{"compound": "dried amorphous SiO2, with strained, exposed Si and 1.4 free OH per nm²", "system": "C atom (bonded to H, 2 C and Hf; one of 10 alike) of intact adsorbed HfCp2Cl2, coverage 0.69 per nm²", "method": "PBEsol ΔSCF on r²SCAN+rVV10 geometries", "remark": "its lab check passed, but had no case like this; one small patch, and a learned potential made the glass; the surface is metastable, as it has a lower form", "C 1s core-level binding energy (CLBE, from the surface's pre-adsorption vacuum level, aligned to one measured peak) [eV]": 291.14}
{"compound": "amorphous Al2O3 with 7.2 OH per nm²", "system": "C atom (bonded to 2 H, C and Si) of intact adsorbed (3-aminopropyl)triethoxysilane, coverage 0.45 per nm²", "method": "HSE06 ΔSCF on r²SCAN+rVV10 geometries", "remark": "its lab check passed, but had no case like this; one small patch, and a learned potential made the glass; the surface is metastable, as it has a lower form", "C 1s core-level binding energy (CLBE, from the surface's pre-adsorption vacuum level, aligned to one measured peak) [eV]": 289.58}
{"compound": "hydroxylated monoclinic HfO2(-111) surface (2.3 terminal OH/nm², 2.3 bridging OH/nm²)", "system": "C atom (in C12H30N4W; bonded to 3 H and C; 2.4 Å above the adsorbate-free surface's top heavy atom; one of 3 alike) of reacted W(NtBu)2(NMe2)2 (turned into C12H31N4OW (with OH from the slab, on Hf and O)), coverage 0.57 per nm²", "method": "r²SCAN ΔSCF on r²SCAN+rVV10 geometries", "remark": "its lab check passed, but had no case like this; other products may be lower", "C 1s core-level binding energy (CLBE, from the surface's pre-adsorption vacuum level, aligned to one measured peak) [eV]": 289.30}
{"compound": "hydroxylated ZnO(10-10) surface of wurtzite with 3.0 terminal OH, 3.0 bridging OH and 3.0 H2O molecules per nm²", "system": "C atom (in C5H7O2; bonded to 3 H and C; one of 2 alike) of reacted acetylacetone (enol) (split into C5H7O2 (on Zn) and H (on O)), coverage 0.75 per nm²", "method": "HSE06 ΔSCF on r²SCAN+rVV10 geometries", "remark": "other products may be lower", "C 1s core-level binding energy (CLBE, from the surface's pre-adsorption vacuum level, aligned to one measured peak) [eV]": 290.11}
{"compound": "β-Si3N4(0001) surface with 6.0 NH2 and 6.0 NH groups per nm²", "system": "C atom (in C9H24N3Zr; bonded to 3 H and N; one of 3 alike) of the adsorbed product of the step N-H* + Zr(NEtMe)4 → N-Zr(NEtMe)3* + HNEtMe, coverage 0.67 per nm²", "method": "HSE06 ΔSCF on r²SCAN+rVV10 geometries", "remark": "its lab check passed, but had no case like this; the product may have lower forms", "C 1s core-level binding energy (CLBE, from the surface's pre-adsorption vacuum level, aligned to one measured peak) [eV]": 289.18}
{"compound": "Ru(0001) slab with an ordered (2×2) overlayer of O adatoms in threefold hcp positions (¼ monolayer)", "system": "C atom (bonded to 2 H, N and C) of intact adsorbed (3-aminopropyl)triethoxysilane, coverage 0.57 per nm²", "method": "r²SCAN ΔSCF on r²SCAN+rVV10 geometries", "remark": "its lab check passed, but had no case like this", "C 1s BE (vs. E_F, one-point calibration to experiment) [eV]": 285.90}
{"compound": "bare Ge(100), with buckled dimers (p(2×2))", "system": "C atom (bonded to 3 H and Si; one of 3 alike) of intact adsorbed SiMe3(OMe), coverage 0.78 per nm²", "method": "r²SCAN ΔSCF on r²SCAN+rVV10 geometries", "remark": "its lab check passed, but had no case like this", "C 1s core-level binding energy (CLBE, from the surface's pre-adsorption vacuum level, aligned to one measured peak) [eV]": 289.31}
{"compound": "hydroxylated monoclinic ZrO2(-111), with 4.5 bridging OH per nm²", "system": "C atom (bonded to 3 H and C; C-C 1.53 Å) of intact adsorbed AlEt3, coverage 0.75 per nm²", "method": "PBEsol ΔSCF on r²SCAN+rVV10 geometries", "remark": "its lab check passed, but had no case like this; a bond of the surface opens", "C 1s core-level binding energy (CLBE, from the surface's pre-adsorption vacuum level, aligned to one measured peak) [eV]": 289.26}
{"compound": "bare Pt(111)", "system": "C atom (bonded to O and 2 C, and to Pt of the surface; C-O 1.34 Å, C-C 1.43 to 1.53 Å, C-surface Pt 2.24 Å) of intact adsorbed hexafluoroacetylacetone (enol), coverage 0.94 per nm²", "method": "RPBE ΔSCF on r²SCAN+rVV10 geometries", "remark": "its lab check passed, but had no case like this", "C 1s BE (vs. E_F, one-point calibration to experiment) [eV]": 285.89}